Task: estimate the r2SCAN+U+rVV10 result for trigonal MnCaCs₂I₆ in P3̄m1, trigonal.
Answer: magnetic moment 0.00 Bohr magnetons per atom

Task: estimate the r2SCAN+rVV10 result for monoclinic InLiRbBr₃ in P2₁/m, monoclinic.
Answer: electron band mass 1.20 m0